First-principles data

Calculations on rhombohedral InB₄N₂As₃ (space group R3m) with r2SCAN+rVV10 yield a volume of 12.5 Å³ per atom.